DFT results

When bis(ethylbenzene)molybdenum adsorbed on a full inhibitor layer of bis(dimethylamino)dimethylsilane (bound by SiMe2(NMe2)2 + H* → SiC4H12N* + C2H7N; 2.1 per nm²) on amorphous SiO2 surface bearing 4.1 OH groups per nm² (1.45 nm² cell) is calculated with rev-vdW-DF2//r²SCAN+rVV10 (remark: not checked against measurements; one patch of a glass that a learned potential made; the slab has a lower form), the non-dissociative adsorption energy (negative if bound) is -0.61 eV.
We ran HSE06 on N on O's site in amorphous Ga-Zn oxide (Ga:Zn = 2:1) (at an O site originally bonded to Ga at 1.94 Å, Zn at 1.97 Å, Zn at 1.98 Å, Ga at 2.13 Å) (remark: a learned potential made the glass; not checked against measurements, and a related check on crystals missed; the RPA puts such levels lower in energy; one site in one model) and found that its trap depth Ec − Et (+/−) is 1.91 eV.
We ran rev-vdW-DF2 on the conversion of surface-bound cyclo[CH(SiH3)CHCHCHCH] to surface-bound cyclo[CH(SiH2)CHCHCHCH] and one hydrogen adatom on the scandium/silicon-terminated (010) face of ScSi (cell edges c < a < b) (remark: this method missed its lab check; the program warned about an electronic state) and found that its activation energy (Ea) relative to the adsorbed reactant state is 0.31 eV and its ETS relative to the gas-phase reactant is -1.86 eV.
We ran r²SCAN+rVV10//rev-vdW-DF2 on the Ir(211) surface reaction cyclo[CH(O)CH2CH2CHCHCH2CH2CH]* → 1,5-cyclooctadiene* + O* (cod: 1,5-cyclooctadiene) (remark: the same calculation in rev-vdW-DF2 missed its lab check) and found that its activation energy (Ea) relative to the adsorbed reactant state is 0.99 eV.
When the reaction [C4H7O]* + Ru(tmm)(CO)3 → [C4H7O]Ru(tmm)(CO)2* + CO (Ru(tmm)(CO)3 = tricarbonyl(trimethylenemethane)ruthenium) at a full inhibitor layer of butanal (bound by butanal → C4H7O* + ½ H2; 3.8 per nm²) on bare Ru(0001) (1.57 nm² cell) is calculated with r²SCAN+rVV10 (remark: not checked against measurements), the reaction energy from the separated reactants to the adsorbed products is -0.23 eV and the overall energy change of reaction from isolated reactants to isolated products is 1.22 eV.
We ran r2SCAN on an unsupported Ø 0.76 nm nanowire with [100] axial orientation, made of W (Im-3m) (9 atoms per repeat) and found that its proportion of bulk bonds up to 3.3 Å long missing from the unrelaxed as-cut structure is 35 % and its ratio of undercoordinated to total atoms Nuc/N_tot for the ideal bulk truncation is 89 %.
When an oxygen divacancy (V_O–V_O) in InGaZnO4 (P2/m) (Ga and Zn ordered in rows, charge +2, on the O site with 1 Zn at 1.98 Å and 3 In at 2.15 to 2.17 Å, atom: Zn with 4 O at 1.89 to 2.09 Å, 2.2 Å from the defect) is calculated with HSE06 ΔSCF on r²SCAN geometries (remark: such values missed their lab check, which had only other elements), the Zn 2p core-electron binding energy shift (ΔCEBE) relative to the pristine lattice is 0.89 eV.
When MoCl4/Si2H6 thermal ALD of MoSi2 (MoCl4 dosed first) on Si-terminated t-MoSi2(112) (t = tetragonal) (doses: 10 Pa for 2 s then 100 Pa for 10 s, with 5 s purges) is calculated with a mean-field microkinetic model on optB88-vdW//rev-vdW-DF2 (worse than guessing on published processes) (remark: this model missed its lab check; some by-products' volatility is assumed; saturation is unsure, as dense layers rebuild the surface; no growth of MoSi2, with solid MoCl2 favoured; that may be false, as this functional puts deposition too far uphill), the net Mo atom uptake per ALD cycle at 100 °C is 0.00 atoms/nm², the net Si atom uptake per ALD cycle at 100 °C is 0.00 atoms/nm², the net Mo atom uptake per ALD cycle at 200 °C is 0.00 atoms/nm² and the net Si atom uptake per ALD cycle at 200 °C is 0.00 atoms/nm².
When an N atom (in C6H18HfN3; bonded to 2 C and Hf) of reacted Hf(NMe2)4 (split into C6H18HfN3 (on Hf and O) and C2H7N (with H from the slab, with no bond to the surface)) on hydroxylated monoclinic HfO2(-111) surface (2.3 terminal OH/nm², 2.3 bridging OH/nm²) (coverage 0.76 per nm²) is calculated with r²SCAN+rVV10 (remark: other products may be lower), the shortest N-C bond distance is 1.45 Å, the maximum N–C bond length is 1.46 Å, the N-Hf bond distance is 2.06 Å and the perpendicular height above the outermost heavy atom of the adsorbate-free substrate is 2.9 Å.
When the gas-phase dissociative electron attachment e⁻ + GaMe3(PMe3) → GaMe2(PMe3)⁻ + CH3 is calculated with ωB97M-V//ωB97X-D3(BJ) (remark: not checked against measurements), the thermochemical onset at 0 K is 2.80 eV.
When the initial uptake of HfCl4 with no inhibitor on clean Co(0001) compared with amorphous SiO2 with an OH density of 4.1 nm⁻² (precursor at 10 Pa) is calculated with transition-state theory on r²SCAN+rVV10 (no better than guessing on published processes) (remark: this method missed its lab check on sticking probabilities; first steps on ideal surfaces, not a film's selectivity; one patch of a glass that a learned potential made; the slab has a lower form; this approach missed its lab check on selectivity; uptake on Co(0001) may be too high), the log10 of the ratio of the uptake rate on Co(0001) to that on SiO2 at 150 °C is 0.0, the log10 of the ratio of the uptake rate on Co(0001) to that on SiO2 at 250 °C is 0.0 and the log10 of the ratio of the uptake rate on Co(0001) to that on SiO2 at 350 °C is 0.0.
We ran ωB97M-V//PBE0-D3(BJ) on the gas-phase reaction InCl3(thf) → InCl3 + THF (thf: tetrahydrofuran) (remark: this method missed its lab check) and found that its bond dissociation enthalpy at 298 K is 112.5 kJ/mol, its ΔGr at 298 K and 1 bar is 67 kJ/mol, its ΔGr at 500 K and 1 bar is 34 kJ/mol and its ΔGr at 700 K and 1 bar is 1 kJ/mol.
We ran r2SCAN on Gd-doped wurtzite Al0.75Sc0.25N with Gd on 12.5% of cation sites (stress-free, one quasi-random Al30Sc12Gd6N48 cell) and found that its static dielectric constant perpendicular to c at fixed strain is 10.22 and its c-axis static dielectric constant, strain-clamped is 14.28.
We ran PBEsol + Landauer transport on Mg at the Σ17 (410)[001] symmetric tilt grain boundary in fcc Cu (substituting for Cu, 1.26 solute atoms per nm²) (remark: the same calculation in r2SCAN missed its lab check on pure metals' clean boundaries; may not be converged) and found that its segregation-induced change in GB specific resistance is 0.002 fΩ m², its RA is 0.130 fΩ m², its 1 − T̄ (T̄ = mean electron transmission probability) is 12.9 % and its Landauer conductance per unit area is 0.9915 ×10¹⁵ S/m².
We ran r²SCAN+rVV10//rev-vdW-DF2 on the surface reaction CH3NH_ads → CH3_ads + NH_ads on C54 TiSi2(111), Si termination (remark: the same calculation in rev-vdW-DF2 missed its lab check) and found that its activation energy (Ea) relative to the adsorbed reactant state is 1.99 eV.
When a surface O atom (bonded to H, Ti and 2 Sr; donating an H bond to O; 1.5 Å below the surface's top heavy atom; one of 4 alike) of hydroxylated tetragonal SrTiO3(001), SrO-ended, with 3.3 OH that bridge two Sr and 3.3 lattice OH per nm² is calculated with HSE06 ΔSCF on r²SCAN+rVV10 geometries (remark: its lab check passed, but had no case like this; the real surface's full reconstruction is left out; the surface is metastable, as it has a lower form), the O 1s binding energy (referenced to the vacuum level, calibrated to one measured line) is 533.92 eV and the O 1s chemical shift referenced to the substrate's own O 1s line is 1.42 eV.
We ran r²SCAN-D4//ωB97X-D3(BJ) on e + Rh(CO)(NH3) → CO + Rh(NH3)+ + 2e (dissociative ionization, gas phase) (remark: not checked against measurements) and found that its thermochemical onset at 0 K is 9.12 eV.
We ran rev-vdW-DF2 on the reaction CH3I* → CH3* + I* on Si-terminated CoSi2(111) (remark: not checked against measurements) and found that its reaction energy relative to isolated adsorbed species, without coadsorbate interactions is -1.49 eV.
When MoHO2Br* → MoO2Br* + H* on Mo(110) is calculated with rev-vdW-DF2 (remark: this method missed its lab check), the activation energy (Ea) relative to the adsorbed reactant state is 0.43 eV.
We ran PBE0-D3(BJ) on the gas-phase reaction CdEt2 → CdHEt + C2H4 (remark: not checked against measurements) and found that its Δ‡H at 298 K (one step) is 207.2 kJ/mol and its entropy of activation at 298 K and 1 bar (one step) is -7 J/(mol K).
When e + GaCl(OH2) → H2O + GaCl+ + 2e (dissociative ionization, gas phase) is calculated with r²SCAN-D4//ωB97X-D3(BJ) (remark: not checked against measurements), the thermochemical onset at 0 K is 10.15 eV.
When one added water molecule (whole or as two hydroxyls) in amorphous Ga-Zn oxide (Ga:Zn = 5:1) (at a site beside a void where it rests at charge 0 as two hydroxyls, with O bonded to Ga at 1.90 Å, Ga at 1.93 Å, Zn at 2.18 Å, and O bonded to Ga at 1.89 Å, Fermi level at the conduction band minimum, against water vapour) is calculated with HSE06 (relaxed in HSE06) (remark: a learned potential made the glass; not checked against measurements, and a related check on crystals missed; without dispersion; one site in one model; includes a lasting rearrangement of the glass), the formation energy in charge state 0 is -0.59 eV.
We ran PBE0-D3(BJ)//ωB97X-D3(BJ) on the gas-phase dissociative ionization e⁻ + Ti(vinyl)Cl3 → TiCl3 + C2H3⁺ + 2 e⁻ (remark: not checked against measurements) and found that its thermochemical onset at 0 K is 11.18 eV.
We ran r2SCAN on B substituted at the W position in non-crystalline WN (mean over sites) (remark: a learned potential made the glass) and found that its Bader effective charge of B, positive for electron loss is 1.67 e, its B Bader volume is 4.1 Å³, its magnetic moment of B is 0.0 Bohr magnetons and its nearest-neighbor distance of B is 1.45 Å.
We ran PBEsol on polar orthorhombic (Pca21) Hf0.5Zr0.5O2 with Gd on 6.25% of the cation sites and F on 3.12% of the anion sites (stress-free, one quasi-random Hf15Zr15Gd2O62F2 cell, uniform polarization reversal through the tetragonal structure) (remark: not checked against measurements) and found that its polarization switching barrier is 56.3 meV per formula unit, its total energy change on polarization reversal with the dopant configuration frozen is 12.6 meV per formula unit and its c-axis spontaneous polarization, half the polarization change on switching is 50.5 μC/cm2.
We ran scalar-relativistic ωB97M-V on a two-atom system of uncharged Cl and Zr in free space (lowest electronic state found, relative to the separate atoms) (remark: not checked against measurements) and found that its potential energy of interaction with the atoms 0.25 Å apart is 7472.1 eV, its potential energy of interaction with the atoms 0.3 Å apart is 4896.4 eV, its potential energy of interaction with the atoms 0.35 Å apart is 3406.0 eV, its potential energy of interaction with the atoms 0.4 Å apart is 2440.6 eV, its potential energy of interaction with the atoms 0.45 Å apart is 1737.6 eV and its potential energy of interaction with the atoms 0.5 Å apart is 1265.7 eV.
We ran LAK on r²SCAN geometries on an O atom (bonded to 3 Ga at 1.84 to 1.98 Å) (the 4th highest in coupling of 4 such) in a-In-Ga-O (cation ratio In:Ga = 1:5) (defect-free, quenched sample 1) (remark: such values missed their lab check; a learned potential made the glass) and found that its nuclear quadrupole coupling constant C_Q of ¹⁷O is 5.08 MHz.
When an O atom (bonded to 2 In and 1 Ga; 3.49 Å from the defect) at an O vacancy holding one H (charge -1; as H on metal; the missing O was bonded to 2 In and 2 Zn; nearest metals Zn at 1.5 Å, Zn at 2.1 Å, In at 2.5 Å, In at 2.5 Å and In at 2.9 Å) in amorphous In-Ga-Zn-O (In:Ga:Zn = 2:1:1) is calculated with r2SCAN (remark: such values missed their lab check; a learned potential made the glass; it may ionize in a larger cell; metals trap two of the electrons, and in HSE06 such forms are almost never as stable as charge +1; includes a lasting rearrangement of the glass), the nuclear quadrupole coupling constant C_Q of ¹⁷O is 4.84 MHz and the electric field gradient asymmetry parameter is 0.83.
We ran HSE06 on r²SCAN geometries on an In atom (bonded to 6 O; 3.67 Å from the defect) at an O vacancy (charge 0; the missing O was bonded to 3 In and 1 Zn; nearest metals In at 1.7 Å, In at 2.1 Å, Zn at 2.4 Å, In at 2.7 Å and Zn at 3.1 Å) in amorphous In-Ga-Zn oxide (In:Ga:Zn = 4:2:3) (remark: such values missed their lab check, which had only other elements; a learned potential made the glass; it may ionize in a larger cell) and found that its ¹¹⁵In quadrupole coupling C_Q (eQV_zz/h) is 221 MHz.
When the reaction AsH2* + H* → AsH* + H2(g) (elimination from an adsorbed fragment; the group's H leaves with the other site's H) at two neighbouring rebonded atoms at a step's foot (Si-AsH2 and Si-H) on otherwise H-terminated Si(001)-(2×1) with rebonded SB steps (4.73 nm² cell) is calculated with RPBE//r²SCAN+rVV10 (remark: not checked against measurements; a spin crossing wasn't calculated; the path's product lies well above the lowest), the reverse reaction barrier relative to the adsorbed product state is 0.04 eV.
We ran transition-state theory on rev-vdW-DF2//r²SCAN+rVV10 on the reaction H2 → H* + H* (with one H going to the surface's N) on bare tetragonal W2N(001), of the β-Mo2N type (1.46 nm² cell, gas at 10 Pa) (remark: r2SCAN+rVV10 missed its lab check on barriers; its electronic state is in doubt; the adsorbed molecule has a nearly broken bond; the slab has a lower form; with estimated vibrations) and found that its log k (base 10, k in s⁻¹) for the surface reaction from the adsorbed state at 250 °C is 1.6.
When HfI4 adsorbed on bare Co(0001) (0.84 nm² cell, gas at 10 Pa) is calculated with transition-state theory on rev-vdW-DF2//r²SCAN+rVV10 (remark: this method missed its lab check on desorption), the log10 θeq of the intact molecule at 250 °C, neglecting reactions is 0.0.